First-principles data

Compound & Symmetry & Case & Theory & Result \\
\hline
LiTaS₃ & R3c & - & vdW-DF-cx & mean atomic volume 18.7 Å^3/atom \\
pyrophanite (manganese titanate) & R3̄ & - & MS2 & theoretical VBM–CBM gap 1.76 eV \\
AgInAsCl & P3m1 & +2% biaxial strain in the (0001) plane & DFT (PBEsol) & theoretical Eg (direct) 0.224 eV \\
Ce₃Sn & Pm3̄m & - & DFT (PBE) & min. optical phonon freq. at Γ (imag. as negative) 88.40 cm⁻¹ \\